Relaxed structures from a DFT study of interstitial O near the interface of monoclinic ZrO2(001) on amorphous SiO2

They can include metastable forms and reference structures, such as a clean host or a free molecule. Learned potentials proposed many of the starting structures, and made any amorphous part.

A periodic cell (O179Si39Zr50), relaxed in r2SCAN:
268
Lattice="11.5549 0 0 0.1303 11.6515 0 0 0 26.6745" pbc="T T T"
O 10.587 1.851 0.104
O 0.53 4.119 0.051
O 2.905 8.705 0.099
O 8.01 8.914 0.102
O 3.469 11.412 0.061
O 1.183 6.799 0.198
O 6.212 4.188 0.305
O 2.785 2.292 0.493
O 9.72 5.352 0.526
O 0.595 9.379 0.494
O 7.498 0.267 0.622
Zr 5.725 11.487 0.679
O 5.486 7.055 0.767
Zr 3.557 6.815 0.98
Zr 10.082 9.073 0.979
Zr 0.792 2.246 1.239
Zr 7.827 4.513 1.239
Zr 9.19 0.78 1.401
Zr 4.769 3.207 1.39
Zr 0.138 5.627 1.586
Zr 2.432 10.177 1.553
Zr 6.875 8.034 1.668
O 1.204 0.314 1.788
O 8.38 2.702 1.82
O 3.656 4.915 1.765
O 5.918 9.796 1.892
O 10.743 7.416 2.024
O 5.507 1.455 2.368
O 10.202 10.771 2.414
O 7.802 6.202 2.474
O 0.913 3.805 2.557
O 3.316 8.429 2.584
O 8.692 8.717 2.731
O 10.903 1.746 2.761
O 6.344 4.031 2.841
O 1.729 6.311 2.819
O 3.908 11.048 2.773
O 3.545 2.856 3.236
O 10.402 5.149 3.235
O 8.187 0.548 3.294
O 1.251 9.806 3.276
O 5.925 7.627 3.505
Zr 7.204 2.305 3.717
Zr 2.646 4.64 3.732
Zr 9.576 7.019 3.737
Zr 0.346 11.647 3.685
Zr 4.883 9.417 3.767
Zr 4.006 1.054 4.037
Zr 1.793 7.994 4.144
Zr 8.743 10.378 4.107
Zr 10.944 3.377 4.173
Zr 6.373 5.724 4.185
O 1.957 0.763 4.439
O 8.933 3.041 4.537
O 4.366 5.399 4.51
O 6.72 10.085 4.485
O 11.33 7.579 4.603
O 5.899 1.317 5.053
O 1.309 3.654 5.13
O 8.28 5.967 5.141
O 10.628 10.63 5.07
O 3.672 8.305 5.185
O 11.25 1.467 5.373
O 6.667 3.795 5.423
O 2.096 6.109 5.45
O 9.042 8.437 5.408
O 4.422 10.798 5.37
O 3.616 2.072 5.926
O 1.372 9.054 5.935
O 8.346 11.398 5.947
O 10.576 4.426 5.986
O 6.003 6.643 6.08
Zr 1.606 1.732 6.333
Zr 6.338 11.031 6.334
Zr 8.548 4.072 6.396
Zr 3.964 6.387 6.428
Zr 10.948 8.665 6.391
Zr 9.981 0.402 6.739
Zr 5.356 2.756 6.747
Zr 0.78 5.088 6.824
Zr 7.765 7.386 6.82
Zr 3.136 9.714 6.774
O 6.79 9.183 7.145
O 2.181 11.528 7.091
O 9.058 2.244 7.178
O 4.427 4.564 7.205
O 11.438 6.904 7.298
O 6.248 1.048 7.689
O 10.962 10.348 7.685
O 1.659 3.371 7.759
O 8.635 5.69 7.812
O 4.03 8.01 7.808
O 0.113 1.273 8
O 7.081 3.633 8.049
O 4.833 10.583 7.969
O 2.477 5.937 8.102
O 9.44 8.229 8.089
O 2.005 9.346 8.541
O 8.876 0.06 8.556
O 4.293 2.429 8.585
O 11.226 4.724 8.668
O 6.698 7.063 8.733
Zr 1.107 11.185 8.94
Zr 7.981 1.874 8.961
Zr 5.711 8.859 8.995
Zr 3.354 4.227 9.052
Zr 10.316 6.55 9.146
Zr 4.739 0.585 9.327
Zr 0.168 2.907 9.424
Zr 9.457 9.898 9.395
Zr 7.151 5.234 9.491
Zr 2.505 7.6 9.509
O 2.736 0.207 9.735
O 7.462 9.566 9.782
O 9.724 2.432 9.926
O 5.141 4.89 9.962
O 0.537 7.121 10.007
O 6.633 0.832 10.296
O 11.344 10.182 10.261
O 2.037 3.182 10.373
O 9.016 5.407 10.457
O 4.442 7.781 10.454
O 0.477 0.97 10.611
O 7.405 3.297 10.601
O 5.188 10.29 10.557
O 2.859 5.624 10.725
O 9.772 7.949 10.819
O 4.353 1.611 11.138
O 2.11 8.909 11.162
O 9.04 11.023 11.184
O 11.347 3.902 11.322
Zr 2.331 1.192 11.61
O 6.751 6.16 11.621
Zr 9.296 3.639 11.655
Zr 4.743 5.953 11.738
Zr 7.118 10.516 11.657
Zr 0.112 8.302 11.805
Zr 6.176 2.205 11.853
Zr 3.87 9.529 11.948
Zr 10.841 11.595 11.893
Zr 1.582 4.609 12.127
O 3.03 11.212 12.433
Zr 8.479 7.08 12.486
O 7.592 8.819 12.46
O 5.035 3.839 12.624
O 1.478 6.957 12.69
O 9.72 1.65 12.824
O 11.06 9.893 12.798
O 7.275 0.657 12.912
O 2.583 2.874 12.937
O 7.683 3.062 13.135
O 4.027 7.796 13.094
O 5.484 10.571 13.12
O 0.661 0.627 13.246
O 9.426 4.959 13.163
O 10.57 7.095 13.29
O 3.309 5.473 13.381
O 4.827 1.542 13.71
Si 8.335 1.676 13.666
Si 4.04 3.036 13.655
O 0.473 4.812 13.731
Si 2.74 6.969 13.699
Si 10.66 5.596 14.019
Si 5.241 11.636 14.309
O 1.585 9.92 14.377
O 8.183 7.009 14.488
Si 0.83 11.388 14.584
O 3.833 3.531 15.132
O 2.329 7.527 15.176
O 4.013 11.139 15.19
O 10.907 11.109 15.243
O 8.365 1.548 15.287
O 6.471 11.633 15.363
O 10.446 5.338 15.608
Si 1.645 8.92 15.666
O 9.091 9.189 15.695
O 1.569 0.455 15.769
Si 8.369 7.731 15.905
Si 7.076 1.134 16.205
O 5.856 2.24 16.173
O 0.117 8.759 16.169
Si 10.464 9.862 16.199
Si 2.958 11.282 16.387
Si 4.33 3.942 16.589
O 6.91 7.879 16.578
O 4.222 5.541 16.697
O 5.944 3.563 16.802
O 2.497 9.76 16.783
Si 10.397 5.849 17.137
O 9.235 6.971 17.079
O 0.302 6.445 17.523
O 3.452 0.469 17.609
O 3.356 3.179 17.616
O 7.394 0.732 17.721
O 10.261 10.382 17.708
O 4.654 7.967 17.792
Si 6.216 8.428 17.912
Si 4.153 6.444 18.036
O 6.502 10.001 17.964
O 10.12 4.746 18.333
Si 3.055 1.819 18.425
O 2.681 6.381 18.628
O 1.489 1.726 18.771
Si 7.107 11.23 18.81
Si 1.122 6.543 18.908
O 5.17 5.727 19.076
Si 10.081 10.825 19.244
O 6.756 7.793 19.318
O 10.752 0.552 19.47
O 0.92 7.982 19.566
O 8.495 10.928 19.584
O 3.979 1.877 19.738
Si 10.798 4.484 19.814
O 5.916 11.588 19.831
Si 0.374 1.55 19.93
O 0.585 5.389 19.899
O 11.201 2.964 20.123
Si 6.214 6.463 20.064
O 10.717 9.747 20.262
O 7.427 5.47 20.382
O 1.797 10.253 20.515
Si 0.614 9.133 20.612
Si 4.806 0.881 20.697
O 9.831 4.893 21.043
O 1.145 1.027 21.28
O 5.421 6.805 21.45
O 3.665 0.061 21.549
O 5.854 1.749 21.556
Si 8.355 5.045 21.634
Si 2.197 11.372 21.636
O 5.233 4.22 22.046
O 0.583 8.586 22.138
O 7.764 3.631 22.229
Si 6.262 3.029 22.431
Si 5.043 5.733 22.602
O 8.325 6.243 22.748
O 1.756 10.726 23.084
O 3.559 5.857 23.169
Si 0.792 9.446 23.491
O 6.025 5.916 23.879
O 6.067 2.497 23.955
Si 7.432 6.662 24.05
O 10.916 9.924 24.05
O 7.178 8.231 24.311
O 10.197 0.71 24.399
O 1.705 4.724 24.423
O 11.338 2.997 24.471
O 8.386 10.469 24.544
O 3.539 1.45 24.633
Si 3.224 5.202 24.623
O 1.384 8.49 24.651
O 10.773 5.515 24.807
Si 9.904 10.86 24.868
Si 4.813 2.449 24.954
O 4.15 3.915 24.995
Si 0.323 4.384 25.117
Si 11.183 1.619 25.259
Si 7.361 9.485 25.34
O 8.197 6.071 25.361
O 1.125 1.05 25.699
O 3.466 6.247 25.779
Si 9.751 6.249 25.822
O 6.027 10.28 25.756
Si 2.758 1.088 26.014
O 10.207 7.76 26.053
Si 1.407 8.285 26.248
O 5.249 1.847 26.413
O 10.049 10.855 26.488

A periodic cell (O179Si39Zr50, charge -1, net moment 1 μB), relaxed in r2SCAN:
268
Lattice="11.5549 0 0 0.1303 11.6515 0 0 0 26.6745" pbc="T T T"
O 10.589 1.836 0.113
O 0.527 4.106 0.059
O 2.897 8.694 0.099
O 8.006 8.886 0.098
O 3.465 11.4 0.061
O 1.173 6.796 0.195
O 6.225 4.173 0.311
O 2.787 2.277 0.503
O 9.72 5.347 0.517
O 0.591 9.375 0.495
O 7.495 0.249 0.635
Zr 5.725 11.467 0.679
O 5.473 7.041 0.788
Zr 3.54 6.803 0.989
Zr 10.078 9.062 0.979
Zr 0.795 2.236 1.243
Zr 7.838 4.502 1.242
Zr 9.192 0.765 1.408
Zr 4.777 3.196 1.393
Zr 0.137 5.619 1.584
Zr 2.432 10.167 1.554
Zr 6.873 8.019 1.669
O 1.203 0.302 1.789
O 8.387 2.69 1.823
O 3.656 4.899 1.765
O 5.922 9.783 1.898
O 10.743 7.407 2.025
O 5.513 1.447 2.38
O 10.207 10.76 2.422
O 7.807 6.193 2.475
O 0.917 3.798 2.561
O 3.319 8.425 2.588
O 8.694 8.709 2.732
O 10.908 1.738 2.767
O 6.351 4.023 2.843
O 1.739 6.308 2.808
O 3.913 11.041 2.772
O 3.554 2.85 3.242
O 10.405 5.142 3.233
O 8.195 0.542 3.301
O 1.256 9.799 3.281
O 5.938 7.624 3.516
Zr 7.21 2.299 3.72
Zr 2.653 4.634 3.731
Zr 9.581 7.015 3.74
Zr 0.352 11.641 3.691
Zr 4.891 9.412 3.771
Zr 4.014 1.046 4.04
Zr 1.8 7.987 4.148
Zr 8.751 10.37 4.114
Zr 10.952 3.37 4.177
Zr 6.381 5.717 4.188
O 1.964 0.759 4.438
O 8.941 3.036 4.537
O 4.373 5.4 4.502
O 6.727 10.086 4.486
O 11.336 7.576 4.601
O 5.909 1.312 5.059
O 1.319 3.648 5.131
O 8.289 5.962 5.142
O 10.637 10.624 5.077
O 3.68 8.3 5.186
O 11.258 1.461 5.378
O 6.675 3.79 5.421
O 2.102 6.105 5.442
O 9.049 8.434 5.407
O 4.43 10.793 5.372
O 3.626 2.06 5.929
O 1.381 9.043 5.941
O 10.586 4.42 5.986
O 8.357 11.39 5.953
O 6.013 6.632 6.085
Zr 1.615 1.725 6.339
Zr 6.347 11.028 6.339
Zr 8.556 4.067 6.399
Zr 3.971 6.385 6.426
Zr 10.954 8.662 6.396
Zr 5.367 2.751 6.749
Zr 9.992 0.395 6.75
Zr 0.79 5.082 6.826
Zr 7.773 7.383 6.825
Zr 3.145 9.71 6.782
O 6.798 9.18 7.141
O 2.186 11.521 7.088
O 9.071 2.24 7.179
O 4.428 4.556 7.188
O 11.443 6.897 7.29
O 6.26 1.042 7.692
O 10.975 10.342 7.692
O 1.67 3.365 7.756
O 8.649 5.686 7.81
O 4.044 8.005 7.807
O 0.123 1.267 8.008
O 7.094 3.628 8.043
O 4.842 10.578 7.974
O 2.486 5.937 8.091
O 9.45 8.23 8.088
O 2.024 9.348 8.549
O 8.891 0.059 8.563
O 4.311 2.431 8.58
O 11.242 4.721 8.667
O 6.725 7.072 8.734
Zr 7.992 1.873 8.967
Zr 3.37 4.229 9.047
Zr 5.73 8.864 9.005
Zr 1.121 11.186 8.955
Zr 10.33 6.55 9.147
Zr 4.748 0.587 9.333
Zr 0.178 2.903 9.434
Zr 9.475 9.895 9.413
Zr 7.172 5.235 9.493
Zr 2.531 7.597 9.513
O 2.743 0.228 9.727
O 7.474 9.583 9.784
O 9.734 2.422 9.931
O 5.162 4.904 9.928
O 0.554 7.125 9.995
O 6.647 0.833 10.301
O 11.363 10.19 10.271
O 2.052 3.187 10.368
O 4.467 7.795 10.442
O 9.042 5.404 10.452
O 0.49 0.974 10.631
O 7.419 3.299 10.597
O 5.203 10.299 10.571
O 2.889 5.628 10.702
O 9.79 7.962 10.807
O 4.361 1.618 11.121
O 2.137 8.903 11.17
O 9.059 11.023 11.201
O 11.354 3.887 11.316
Zr 2.347 1.21 11.627
O 6.776 6.155 11.602
Zr 9.303 3.627 11.667
Zr 4.768 5.943 11.732
Zr 7.133 10.527 11.68
Zr 0.136 8.297 11.803
Zr 6.186 2.2 11.857
Zr 10.858 11.602 11.927
Zr 3.898 9.523 11.963
Zr 1.592 4.62 12.118
O 7.583 8.813 12.447
O 3.039 11.21 12.402
Zr 8.499 7.079 12.486
O 5.053 3.864 12.563
O 1.512 6.909 12.639
O 11.08 9.886 12.797
O 7.285 0.661 12.928
O 9.719 1.647 12.865
O 2.6 2.905 12.946
O 7.686 3.065 13.129
O 4.057 7.748 13.057
O 5.492 10.601 13.148
O 9.439 4.962 13.153
O 0.689 0.656 13.27
O 10.607 7.085 13.256
O 3.328 5.438 13.368
Si 4.063 3.111 13.648
O 4.822 1.587 13.661
Si 8.326 1.686 13.71
O 0.479 4.795 13.709
Si 2.759 6.938 13.679
Si 10.678 5.594 14.012
Si 5.073 0.047 14.308
O 1.597 9.97 14.377
O 8.249 7.013 14.466
Si 0.853 11.431 14.622
O 4.014 3.55 15.143
O 2.318 7.568 15.089
O 10.918 11.144 15.243
O 3.958 11.181 15.152
O 8.308 1.6 15.324
O 6.218 0.202 15.413
O 10.476 5.344 15.592
Si 1.656 8.93 15.64
O 9.126 9.214 15.621
O 1.568 0.465 15.839
Si 8.433 7.751 15.888
O 0.127 8.762 16.121
Si 10.484 9.871 16.176
Si 6.959 1.358 16.259
O 6.135 2.731 16.384
Si 2.966 11.262 16.413
O 6.989 7.914 16.535
Si 4.801 3.683 16.556
O 3.073 5.556 16.77
O 2.515 9.733 16.769
O 5.231 5.186 16.871
O 9.335 7.02 17.046
Si 10.478 5.874 17.122
O 0.395 6.423 17.495
O 3.777 2.99 17.604
O 4.684 7.746 17.586
O 3.482 0.362 17.672
O 7.2 0.757 17.731
O 10.291 10.326 17.702
Si 6.162 8.317 17.848
Si 4.088 6.213 17.89
O 6.423 9.916 17.988
O 10.157 4.762 18.296
Si 3.175 1.776 18.434
O 1.58 1.84 18.697
O 2.733 6.673 18.828
Si 7.039 11.181 18.773
Si 1.165 6.592 18.921
O 4.928 5.651 19.23
Si 10.086 10.886 19.197
O 10.805 0.609 19.295
O 6.678 7.665 19.257
O 0.622 7.982 19.54
O 8.49 10.977 19.481
Si 0.434 1.581 19.82
O 3.962 1.781 19.832
Si 10.828 4.499 19.781
O 0.605 5.402 19.888
O 5.916 11.498 19.892
Si 6.087 6.374 20.038
O 11.245 2.975 20.09
O 7.334 5.386 20.348
O 10.694 9.916 20.337
O 1.805 10.157 20.511
Si 0.53 9.135 20.609
Si 4.81 0.785 20.759
O 9.795 4.87 20.978
O 1.174 0.974 21.158
O 5.463 6.782 21.506
O 5.843 1.67 21.629
Si 8.314 5.006 21.565
Si 2.185 11.314 21.594
O 3.793 11.612 21.602
O 5.223 4.169 22.091
O 0.506 8.575 22.139
O 7.762 3.586 22.206
Si 6.266 2.985 22.444
Si 5.052 5.698 22.618
O 8.295 6.199 22.7
O 1.688 10.727 23.058
O 3.566 5.824 23.193
Si 0.751 9.436 23.479
O 6.024 5.877 23.914
O 6.097 2.486 23.991
Si 7.433 6.63 24.013
O 10.887 9.902 24.078
O 7.189 8.204 24.296
O 10.186 0.699 24.412
O 1.725 4.671 24.443
O 11.321 2.988 24.482
O 3.553 1.441 24.643
Si 3.237 5.174 24.641
O 1.371 8.495 24.644
O 8.363 10.466 24.558
O 10.805 5.519 24.809
Si 9.883 10.853 24.879
Si 4.832 2.434 24.97
O 4.165 3.897 25.047
Si 0.33 4.368 25.121
Si 11.179 1.607 25.264
O 8.222 6.056 25.323
Si 7.352 9.452 25.333
O 1.127 1.048 25.699
O 3.455 6.228 25.796
Si 9.761 6.243 25.808
O 6.019 10.244 25.767
Si 2.76 1.08 26.016
O 10.211 7.754 26.056
Si 1.398 8.282 26.24
O 5.256 1.825 26.432
O 10.032 10.849 26.501

A periodic cell (O179Si39Zr50, charge -2), relaxed in r2SCAN:
268
Lattice="11.5549 0 0 0.1303 11.6515 0 0 0 26.6745" pbc="T T T"
O 10.592 1.873 0.112
O 0.56 4.136 0.057
O 2.89 8.723 0.103
O 8.02 8.913 0.108
O 3.473 11.422 0.066
O 1.17 6.823 0.206
O 6.217 4.199 0.292
O 2.779 2.303 0.491
O 0.587 9.407 0.503
O 7.499 0.293 0.603
O 9.756 5.363 0.552
Zr 5.733 11.496 0.666
O 5.463 7.081 0.805
Zr 3.529 6.837 1.02
Zr 10.078 9.096 1.004
Zr 7.822 4.545 1.234
Zr 0.794 2.268 1.258
Zr 9.186 0.805 1.411
Zr 4.769 3.225 1.385
Zr 0.141 5.649 1.608
Zr 2.425 10.196 1.568
Zr 6.865 8.061 1.686
O 1.205 0.34 1.796
O 8.388 2.736 1.813
O 3.648 4.926 1.757
O 5.919 9.834 1.898
O 10.747 7.446 2.04
O 5.5 1.473 2.354
O 10.196 10.798 2.421
O 7.799 6.231 2.47
O 0.906 3.832 2.563
O 3.312 8.462 2.595
O 8.689 8.748 2.743
O 10.901 1.77 2.775
O 6.342 4.06 2.825
O 1.748 6.345 2.812
O 3.895 11.067 2.786
O 3.535 2.881 3.214
O 8.177 0.581 3.281
O 10.409 5.186 3.252
O 1.236 9.833 3.277
O 5.936 7.676 3.52
Zr 0.212 0.028 3.711
Zr 7.205 2.345 3.718
Zr 2.65 4.67 3.742
Zr 9.579 7.06 3.765
Zr 4.882 9.459 3.79
Zr 3.998 1.088 4.035
Zr 8.741 10.418 4.13
Zr 10.943 3.409 4.196
Zr 6.375 5.759 4.196
Zr 1.787 8.03 4.169
O 1.948 0.781 4.446
O 8.931 3.056 4.549
O 4.363 5.458 4.478
O 6.718 10.135 4.488
O 11.327 7.618 4.621
O 5.894 1.369 5.038
O 1.303 3.703 5.119
O 8.281 6.017 5.144
O 10.624 10.678 5.088
O 3.665 8.358 5.191
O 11.255 1.512 5.403
O 6.67 3.849 5.394
O 2.09 6.159 5.438
O 9.043 8.493 5.416
O 4.425 10.846 5.385
O 3.599 2.126 5.868
O 1.365 9.111 5.94
O 8.342 11.464 5.941
O 10.565 4.473 5.982
O 5.998 6.684 6.076
Zr 1.608 1.772 6.358
Zr 8.538 4.107 6.413
Zr 3.953 6.444 6.434
Zr 10.937 8.725 6.427
Zr 6.336 11.078 6.355
Zr 5.341 2.803 6.721
Zr 9.967 0.453 6.793
Zr 0.768 5.136 6.833
Zr 7.753 7.443 6.844
Zr 3.125 9.765 6.809
O 4.388 4.601 7.13
O 6.795 9.249 7.144
O 2.206 11.595 7.134
O 9.074 2.307 7.223
O 11.438 6.962 7.311
O 6.232 1.096 7.678
O 1.622 3.414 7.721
O 10.95 10.397 7.715
O 8.625 5.73 7.816
O 4.017 8.058 7.809
O 0.102 1.298 8.048
O 7.054 3.67 8.011
O 4.827 10.614 7.994
O 2.463 5.985 8.078
O 9.432 8.284 8.099
O 4.218 2.46 8.457
O 1.979 9.397 8.55
O 8.838 0.107 8.568
O 11.202 4.768 8.661
O 6.71 7.153 8.708
Zr 7.925 1.93 9.009
Zr 3.345 4.277 9.023
Zr 5.721 8.939 9.038
Zr 1.119 11.249 9.019
Zr 10.316 6.61 9.168
Zr 4.714 0.664 9.32
Zr 0.113 2.944 9.45
Zr 7.157 5.29 9.48
Zr 2.51 7.66 9.531
Zr 9.453 9.961 9.456
O 2.736 0.208 9.804
O 5.128 5.025 9.806
O 7.453 9.639 9.812
O 9.676 2.409 9.992
O 0.546 7.142 10.037
O 6.569 0.907 10.311
O 1.966 3.313 10.304
O 11.351 10.265 10.306
O 4.442 7.909 10.429
O 9.031 5.479 10.476
O 7.366 3.402 10.569
O 0.512 1.059 10.709
O 2.874 5.722 10.67
O 5.198 10.374 10.66
O 9.803 8.034 10.794
O 4.252 1.858 10.908
O 2.122 8.958 11.196
O 9.044 11.086 11.223
O 11.258 3.931 11.306
O 6.767 6.285 11.488
Zr 2.422 1.289 11.705
Zr 9.195 3.654 11.682
Zr 4.762 6.048 11.651
Zr 7.104 10.578 11.746
Zr 0.132 8.371 11.832
Zr 6.012 2.262 11.942
Zr 10.712 0.039 11.986
Zr 1.47 4.72 12.016
Zr 3.9 9.575 12.053
O 5.084 4.165 12.429
Zr 8.491 7.109 12.439
O 7.691 8.872 12.451
O 3.163 11.296 12.491
O 1.49 6.946 12.662
O 2.486 3.113 12.845
O 11.052 9.943 12.832
O 7.149 0.68 12.918
O 9.645 1.607 12.978
O 7.651 3.078 13.091
O 4.031 7.698 13.058
O 9.39 4.988 13.171
O 10.565 7.117 13.242
O 0.787 0.551 13.288
O 4.654 2.002 13.344
O 3.274 5.375 13.32
O 5.535 10.326 13.333
Si 3.977 3.489 13.521
Si 8.188 1.673 13.737
O 0.437 4.84 13.697
Si 2.753 6.871 13.666
Si 10.64 5.626 14.003
O 1.729 9.631 14.253
O 8.116 6.991 14.426
Si 1.125 11.189 14.525
Si 5.609 10.862 14.895
O 4.05 3.776 15.079
O 2.367 7.266 15.181
O 7.986 1.571 15.311
O 11.248 10.989 15.31
O 5.12 0.735 15.412
O 9.158 9.132 15.515
O 2.129 0.091 15.554
O 10.464 5.415 15.602
Si 1.615 8.644 15.583
O 4.403 10.023 15.645
O 7.068 10.955 15.551
Si 8.321 7.763 15.817
O 11.6 8.463 15.864
Si 10.556 9.709 16.049
Si 6.608 1.043 16.161
Si 4.652 3.391 16.523
O 6.875 7.999 16.483
Si 3.194 10.74 16.454
O 6.064 2.651 16.566
O 2.259 9.439 16.837
O 9.107 6.97 17.036
Si 10.305 5.896 17.132
O 4.755 4.887 17.168
O 3.436 2.596 17.277
O 10.388 10.123 17.59
O 6.908 0.629 17.749
O 0.132 6.567 17.651
O 4.635 7.53 17.682
O 3.584 11.574 17.774
Si 6.089 8.247 17.854
Si 4.182 6.025 18.122
O 6.125 9.816 18.149
Si 3.069 1.419 18.288
O 10.039 4.721 18.266
O 2.585 5.985 18.296
O 1.478 1.445 18.627
Si 6.939 11.063 18.782
Si 1.147 6.374 18.883
Si 10.064 10.572 19.09
O 6.723 7.572 19.21
O 8.456 10.679 19.306
O 10.709 0.307 19.408
O 3.954 1.648 19.622
O 4.864 5.721 19.562
Si 10.745 4.336 19.701
O 1.222 7.735 19.737
Si 0.328 1.36 19.762
O 0.561 5.194 19.827
O 11.129 2.782 19.858
O 10.736 9.453 20.076
O 5.999 11.427 20.068
Si 6.171 6.418 20.182
O 7.386 5.388 20.413
O 1.757 10.154 20.5
Si 0.645 8.965 20.578
Si 4.771 0.767 20.694
O 9.806 4.703 20.981
O 1.078 0.946 21.17
O 5.682 1.786 21.552
Si 8.35 4.923 21.616
Si 2.134 11.312 21.585
O 3.729 11.647 21.564
O 5.635 6.897 21.657
O 5.261 4.28 22.124
O 0.51 8.544 22.147
O 7.746 3.514 22.208
Si 6.213 3.006 22.426
Si 5.114 5.783 22.711
O 8.351 6.098 22.773
O 1.678 10.71 23.051
O 3.609 5.928 23.224
Si 0.735 9.429 23.477
O 6.049 2.468 23.954
O 6.061 5.895 24.022
O 10.867 9.916 24.05
Si 7.49 6.615 24.069
O 7.276 8.203 24.297
O 10.198 0.723 24.41
O 1.722 4.739 24.409
O 11.358 3.007 24.484
O 3.521 1.458 24.638
Si 3.236 5.224 24.646
O 8.366 10.498 24.558
O 1.351 8.507 24.656
O 10.806 5.533 24.824
Si 9.889 10.877 24.878
Si 4.8 2.45 24.954
O 4.149 3.922 25
Si 0.351 4.395 25.126
Si 11.189 1.628 25.27
Si 7.375 9.466 25.337
O 8.245 6.057 25.399
O 1.121 1.04 25.702
O 3.454 6.245 25.823
O 6.029 10.241 25.757
Si 9.794 6.262 25.852
Si 2.75 1.093 26.023
O 10.227 7.78 26.068
Si 1.389 8.309 26.255
O 5.241 1.854 26.41
O 10.043 10.874 26.496
